Calculated properties

Q: What does PBE0-D3(BJ) give for gaseous NiCl2(CO) (remark: a ground state's spin is unsure)?
A: The electric dipole moment is 2.86 D, the HOMO energy, E_HOMO is -8.33 eV, the theoretical HOMO–LUMO gap is 4.07 eV, the vibrational zero-point energy is 25.1 kJ/mol, the standard molar entropy at 298 K is 365 J/(mol K) and the harmonic wavenumber of the strongest infrared band is 2281 1/cm.

Task: estimate the r2SCAN meta-GGA result for the complex formed by a Mg-on-Si substitution and the H interstitial in β-Si3N4 [P6_3/m] (charge 0, Cs symmetry, local vibrational mode: the 2nd highest of 3 found about its light atoms, a bend or wag of H across its bond to N) (remark: may lie within the host's longitudinal optical band).
Answer: ν_harm 1152 1/cm and harmonic vibrational frequency with one ¹⁴N atom 1.03 Å from the defect's H replaced by ¹⁵N 1146 1/cm

Task: estimate the HSE06 on r²SCAN+rVV10 geometries result for Pca2₁ Hf0.5Zr0.5O2 with 6.25% Ga on cation sites, compensated by vacancies on 1.56% of O sites ((111) film with ε_xx = ε_yy = -1% in the film plane, one Hf15Zr15Ga2O63 SQS supercell, homogeneous reversal via space group Pbcm, O atoms traversing the cation planes) (remark: not checked against measurements).
Answer: switching barrier E_b 162.0 meV per formula unit

Q: What does HSE06 hybrid DFT give for an oxygen divacancy in cubic Sc2O3 (lowest-energy configuration for each charge state) (remark: not checked against measurements)?
A: The ΔE^f (q = 0, hydrostatic, ΔV/V_0 = -1.5%) is -6 meV, the ΔE^f (q = 0, hydrostatic, ΔV/V_0 = +1.5%) is -6 meV, the formation energy relative to the unstrained crystal at -2% biaxial strain in the (001) plane, most stable orientation, defect charge 0 is -65 meV, the formation energy relative to the unstrained crystal at +2% biaxial strain in the (001) plane, most stable orientation, defect charge 0 is -42 meV, the change in defect formation energy at -1% strain under uniaxial stress along [110] for charge state 0, most favorable orientation is -15 meV and the change in defect formation energy at +1% strain under uniaxial stress along [110] for charge state 0, most favorable orientation is -20 meV.

Task: estimate the r²SCAN+rVV10 result for an unsupported 5-cation-layer Hf0.5Zr0.5O2 (111) slab cleaved from the monoclinic P21/c phase (alternating planes of hafnium and zirconium, uptake of 3 H2O per 49 Å² cell on each face) (remark: not checked against measurements; sensitive to the arrangement of H).
Answer: cation Bader charge averaged over cation layer 1 (layer 1 at the face with the higher vacuum level) 2.67 e, cation Bader charge averaged over cation layer 2 (layer 1 at the face with the higher vacuum level) 2.66 e, cation Bader charge averaged over cation layer 3 (layer 1 at the face with the higher vacuum level) 2.66 e, cation Bader charge averaged over cation layer 4 (layer 1 at the face with the higher vacuum level) 2.67 e and cation Bader charge averaged over cation layer 5 (layer 1 at the face with the higher vacuum level) 2.67 e

Q: What does r2SCAN meta-GGA give for an O atom (bonded to 2 In and 1 Zn; 3.57 Å from the defect) at an O vacancy (charge +2; the missing O was bonded to 1 In, 1 Ga and 1 Zn; nearest metals In at 2.3 Å, Zn at 2.4 Å, Ga at 2.8 Å, In at 3.1 Å and Ga at 3.4 Å) in low-density a-InGaZnO4 model with ρ = 5.24 g·cm⁻³ (remark: not checked against measurements; a learned potential made the glass; without the cell's charged background, about 0.2 eV higher per unit of positive charge; with the core hole its sign may differ)?
A: The O 1s BE shift (initial state only) vs. mean O BE of the defect-free film is 0.36 eV and the initial-state ΔBE(O 1s) vs. the same atom without the defect is 0.17 eV.

Task: estimate the r²SCAN ΔSCF on r²SCAN+rVV10 geometries result for a surface Mo atom (bonded to O and 10 Mo, and to O of the adsorbate; 1.1 Å below the adsorbate-free surface's top heavy atom; one of 2 alike) beside reacted SiMe3(OEt) (split into C3H9Si (on O) and C2H5O (on Mo)) on Mo(110)-(2×1) with 0.5 ML of O in threefold hollow sites (surface concentration Γ = 0.89 nm⁻²) (remark: its lab check passed, but had no case like this; other products may be lower).
Answer: E_B(Mo 3d5/2) (E_F = 0, calibrated to one experimental line) 228.15 eV, Mo 3d5/2 binding energy shift relative to the substrate peak 0.26 eV, initial-state contribution to the substrate-referenced molybdenum 3d5/2 binding-energy shift 0.40 eV and Mo 3d5/2 XPS shift due to final-state effects, measured from the substrate's own peak -0.14 eV

Q: What does PBE0-D3(BJ) give for the gas-phase reaction Al(N(CH3)2)2Cp → AlCp + CH3N(CH3)N(CH3)CH3 (remark: not checked against measurements)?
A: The 298 K enthalpy of reaction is 257.4 kJ/mol and the reaction entropy ΔS at T = 298 K and p = 1 bar is 143 J/(mol K).